Q: What does r2SCAN+rVV10 give for antipolar orthorhombic Pbca HfO$_2$ with a cerium cation fraction of 12.5% (lattice-matched to the polar phase's (111) plane under 0% biaxial strain, own minimum-energy orientation, cation disorder from a single Hf$_{28}$Ce$_4$O$_{64}$ SQS) (remark: not checked against measurements)?
A: The shortest edge of the pseudocubic cell is 5.065 Å, the middle edge of the pseudocubic cell is 5.109 Å and the longest edge of the pseudocubic cell is 5.262 Å.

Q: What does PBEsol give for Mn_4 on θ-TaN(0001) terminated by 1 ML NH at the next N sites (most favorable adsorption geometry found, cluster unreacted with the surface) (remark: the same calculation in r2SCAN+rVV10 missed its lab check; rests on an intact structure that is metastable against reacting with the surface; an idealized termination)?
A: The binding energy per atom against isolated adatoms (positive if bound) is -0.07 eV, the energy to detach one atom as an isolated adatom is -0.61 eV, the binding energy per atom against free atoms (positive if bound) is 2.92 eV and the energy to split into adsorbed clusters of 2 and 2 atoms is -0.11 eV.

Q: What does rev-vdW-DF2 give for In_Se in free-standing monolayer 1T-PtSe$_2$ (remark: an unsure charge correction; such values missed their lab check)?
A: The transition level above valence band (-1/-2) is 2.10 eV, the transition level below conduction band (-1/-2) is -0.79 eV and the transition level relative to the vacuum level (-1/-2) is -3.76 eV.

Task: estimate the r2SCAN+rVV10 on rev-vdW-DF2 geometries result for an ordered monolayer of the phosphonic acid C2H7O3P (R-PO(OH)2 → RPO3H* + H*, R = ethyl, H* on a surface anion) on bare GaN(10-10) (2.43 molecules per nm², 2 per cell) (remark: not checked against measurements; protons moved, so the layer isn't quite the equation's product).
Answer: reaction energy per molecule (from the uncoated surface and the gas, negative if favourable) -5.63 eV

Task: estimate the PBEsol result for randomly placed P atoms on Al sites in NiAl (Pm-3m) (6.1 per 100 lattice sites, or 12% of the Al sites).
Answer: typical distance from P to the nearest P 3.71 Å, typical distance from P to the nearest Al 2.81 Å, typical distance from P to the nearest Ni 2.29 Å, typical distance from Al to the nearest Al 2.79 Å, typical distance from Al to the nearest Ni 2.45 Å and typical distance from Ni to the nearest Ni 2.71 Å

Task: estimate the TASK result for an O vacancy with added 2 H near the interface of SiO2 on Si(001) (model 3) (depth in a-SiO$_2$ = 5.6 Å, relative to interface 1) (remark: one site in one model; one charge is only metastable; the passivant doesn't stay bonded at the defect; includes a wider rearrangement of the stack; its rebonding leaves an atom further out short of a bond; the defect moves or rebonds away from this site; the same calculation in HSE06 missed its lab check).
Answer: transition level above valence band of Si (+4/0) -1.90 eV

Q: What does r2SCAN ΔSCF on r2SCAN+rVV10 geometries give for a W atom (bonded to 4 N, and to 3 N of the surface) of intact adsorbed W(NtBu)2(NMe2)2 on bare β-Si3N4(0001) (coverage 0.67 per nm²) (remark: not checked against measurements; the surface is metastable, as it has a lower form; partly dissociated, with a bond stretched by over 18%; less sure, as electrons probably drifted into a level that the hole pulls down; less sure for a transition metal in a compound)?
A: The core-level W 4f7/2 binding-energy shift (relative to W bonded to 4 N in gaseous W(NtBu)2(NMe2)2) is 1.91 eV and the final-state (screening) part of the W 4f7/2 shift (relative to W bonded to 4 N in gaseous W(NtBu)2(NMe2)2) is -1.53 eV.

Q: What does HSE06 on r2SCAN geometries give for an O atom (bonded to 1 In and 3 Ga; 3.08 Å from the defect) at an O vacancy (charge 0; the missing O was bonded to 2 In and 1 Ga; nearest metals Ga at 1.5 Å, In at 1.8 Å, In at 2.3 Å, Ga at 3.4 Å and Ga at 3.4 Å) in amorphous In-Ga oxide (In:Ga = 1:2) (remark: such values missed their lab check; a learned potential made the glass)?
A: The quadrupole coupling C_Q of ¹⁷O is 3.32 MHz.

Task: estimate the TASK on r2SCAN geometries result for crystalline ZnSe (F-43m) containing 6.25 I_Se impurities per hundred Se sites (1.4×10²¹ cm⁻³) (periodic charge-neutral doping, pristine r2SCAN lattice constants, SOC not included) (remark: not checked against measurements).
Answer: shift of the valence band edge on doping (aligned at the host's cores) -0.080 eV, spectral weight kept by the valence band edge 96 %, share of the valence band edge on I 3.0 %, shift of the conduction band edge on doping (aligned at the host's cores) -0.100 eV, spectral weight kept by the conduction band edge 94 % and share of the conduction band edge on I 1.4 %

Task: estimate the transition-state theory with Eckart tunneling on r2SCAN-D4//ωB97X-D3(BJ) result for the gas-phase oxidative addition Ir(C$_2$H$_4$)(acac) + CH$_4$ → IrH(C$_2$H$_4$)(acac)(CH$_3$) (acac: acetylacetonate) (remark: the same calculation in ωB97M-V missed its lab check on rates; in ωB97M-V at 300 °C it's limited by collisions, so only an upper bound; overstated, as the saddle lies below the reactants; may be far slower at low pressure).
Answer: log10 of the rate constant in cm³ molecule⁻¹ s⁻¹ (100 °C, high-pressure limit) -9.2, log10 of the rate constant in cm³ molecule⁻¹ s⁻¹ (200 °C, high-pressure limit) -9.2, log10 of the rate constant in cm³ molecule⁻¹ s⁻¹ (300 °C, high-pressure limit) -9.2 and log10 of the rate constant in cm³ molecule⁻¹ s⁻¹ (400 °C, high-pressure limit) -9.1

Q: What does RPBE-D3//r2SCAN+rVV10 give for the enol form of acetylacetone adsorbed on the clean NiO(100) surface (undissociated, 0.73 molecules/nm²) (remark: not checked against measurements; no Hubbard U)?
A: The adsorption energy (negative if bound) is -0.93 eV.

Q: What does LAK on r2SCAN geometries give for an O atom (bonded to 2 Ga and 1 Zn; 3.38 Å from the defect) at an O vacancy (charge +2; the missing O was bonded to 1 Ga and 3 Zn; nearest metals Zn at 2.3 Å, Zn at 2.8 Å, Zn at 3.3 Å, Zn at 3.3 Å and Zn at 3.6 Å) in amorphous Ga-Zn oxide (Ga:Zn = 1:2) (remark: such values missed their lab check; a learned potential made the glass; includes a lasting rearrangement of the glass)?
A: The quadrupole coupling C_Q of ¹⁷O is 4.54 MHz.

Task: estimate the PBEsol result for hexagonal Co (cobalt metal) (P6$_3$/mmc) (under hydrostatic tension).
Answer: hydrostatic tensile stress (at 0.8% mean linear strain) 5.49 GPa, hydrostatic tensile stress (at 2% mean linear strain) 12.6 GPa, hydrostatic tensile stress (at 4% mean linear strain) 21.6 GPa and hydrostatic tensile stress (at 6% mean linear strain) 27.9 GPa

Q: What does RPBE//rev-vdW-DF2 give for the reaction Al(N(CH3)2)3* → Al(N(CH3)2)2* + N(CH3)2* on Al-terminated θ-CuAl2(001) precovered with 6.6 I per nm² (surface cell area 1.83 nm²) (remark: the surface itself rearranges; only an estimate, as no saddle converged; it binds differently on the clean surface; further bonds break past the saddle)?
A: The energy of the transition state less that on the clean surface, both relative to the gas is 5.24 eV.

Task: estimate the r2SCAN+rVV10//rev-vdW-DF2 result for the decomposition of surface-bound SiH$_2$I$_2$ to surface-bound SiHI$_2$ and H on Si-terminated IrSi(011) (b < a < c) bearing an Cl precoverage of 8.9 per nm² (surface cell area 1.57 nm²) (remark: the same calculation in rev-vdW-DF2 missed its lab check on clean surfaces' barriers; only an estimate, as no saddle converged; it binds differently on the clean surface).
Answer: energy of the transition state less that on the clean surface, both relative to the gas 1.43 eV

Q: What does r2SCAN+rVV10 give for the reaction Si-H* + Al(iBu)3 → Si-Al(iBu)2* + isobutane (ligand exchange on a hydrogen-ended surface) on Si(100)-(2×1), with one H on each dimer atom (1.18 nm² cell) (remark: its k-points omit Γ, so the gap may be too wide)?
A: The calculated gap of the thin slab with its surface states (before the step) is 1.69 eV and the calculated gap of the thin slab with its surface states (after the step, with any gaseous product gone) is 1.70 eV.

Q: What does LAK on r2SCAN geometries give for an O atom (bonded to 3 In and 1 Ga; 2.88 Å from the defect) at an O vacancy holding one H (charge +1; as H on metal; the missing O was bonded to 1 In, 1 Ga and 1 Zn; nearest metals Ga at 1.8 Å, In at 2.1 Å, Zn at 2.3 Å, Ga at 3.1 Å and In at 3.7 Å) in amorphous In-Ga-Zn oxide (In:Ga:Zn = 3:2:1) (remark: such values missed their lab check; a learned potential made the glass; the sign means little, as η is near 1)?
A: The quadrupole coupling C_Q of ¹⁷O is -1.52 MHz.

Q: What does r2SCAN+rVV10 give for a silver atom occupying a bismuth lattice site in rhombohedral dibismuth tritelluride (R$\bar{3}$m) (remark: the spin is unsure)?
A: The unpaired electrons (charge -1) is 1, the unpaired electrons (charge -2) is 0.0 and the local moment on the Ag atom (charge -1, in its PAW sphere) is 0.11 μB.

Task: estimate the LAK ΔSCF on r2SCAN geometries result for a Ga atom (with a share of the trapped electrons; neighbours O at 1.84, 1.84 and 1.89 Å; nearest metal In at 2.74 Å; 1.67 Å from the defect) at an O vacancy with one H 3.6 Å away (charge -1; as H on metal; the missing O was bonded to 3 In; the metals nearest to the vacant site are Ga at 1.7 Å, In at 1.7 Å, In at 2.3 Å, In at 3.1 Å and In at 3.1 Å) in amorphous InGaZnO_x (In/Ga/Zn molar ratio 3/1/1) (remark: not checked against measurements; a learned potential made the glass; it may ionize in a larger cell; metals trap two of the electrons, and in HSE06 such forms are almost never as stable as charge +1; without the cell's charged background, about 0.2 eV higher per unit of positive charge).
Answer: core-level Ga 2p binding-energy shift (relative to its element's mean in the defect-free film) -0.77 eV

Task: estimate the DD-RSH-CAM result for interstitial Ag in alpha-GeSe (Pnma) (remark: a lower state may be missing; less sure for a partly filled d or f shell; this method missed its lab check).
Answer: transition level above valence band (+1/-1) 1.02 eV and transition level below conduction band (+1/-1) 0.29 eV

Q: What does HSE06-D3(BJ)//r2SCAN+rVV10 give for the reaction SiH2Cl2(g) + H* → SiH2Cl* + HCl(g) (exchange with a surface group; the molecule's Si atom gives one of its own H atoms to the leaving group, and takes the surface's) at a surface Sn atom next to Ge on Ge(001)-(2×1):H (2.56 nm² surface cell) (remark: not checked against measurements)?
A: The adsorption energy before reaction (negative if bound) is -0.40 eV, the reaction energy (from the separated reactants to the separated products) is 0.31 eV, the reaction energy (from the separated reactants to the adsorbed products, before desorption) is 0.01 eV and the desorption energy of the gaseous product is 0.30 eV.

Task: estimate the harmonic transition-state theory on optB88-vdW//rev-vdW-DF2 result for the bond-breaking step HCOOH* → HCO* + OH* on Rh(111) with a pre-adsorbed (Cp) layer of 1.9 nm⁻² (surface cell area 1.57 nm²) (remark: the same calculation in rev-vdW-DF2 missed its lab check on clean surfaces' barriers; any barrier to entering the layer is left out).
Answer: log10 of the reaction probability per collision from the gas (300 °C, if the layer doesn't block it) -0.9

Q: What does RPBE//rev-vdW-DF2 give for the transformation of surface-bound Hf(NH₂)F₄ into surface-bound Hf(HF)(NH)F₃ on the hafnium/nitrogen-terminated (100) face of HfN (remark: this method puts whole depositions too far uphill)?
A: The reaction energy (each species adsorbed separately) is 2.31 eV.

Task: estimate the r2SCAN on r2SCAN+rVV10 geometries result for the reaction Zn-O + NH3 → Zn-NH2 + H-O of one molecule with one Zn-O bond in non-crystalline InGaZnO$_4$ (one typical scissile bond of 1.97 Å, first coordination shell of the attacked Zn: 5 O, of the leaving O: 1 Zn, 3 In at 92°, 115° and 139° from the bond) (remark: the same calculation in r2SCAN+rVV10 missed its lab check on reaction energies; a learned potential made the glass; other bonds change too; the search is unsure in glasses with a metal; the attacked bond doesn't fully break).
Answer: reaction energy (from the free gas and the empty glass, negative if favourable) 1.78 eV